Calculated properties

Q: What does PET-OMAD-S (machine-learned potential) give for a neutral Rh-on-Ir antisite in Mg3Ir2RhSn3 (P-62m) (27-atom cell, from the pure elements)?
A: The defect formation energy is -0.36 eV.

Task: estimate the PBEsol result for Hf₃Nb₃Pd₄Al₆ (#38).
Answer: volume 17.2 Å³ per atom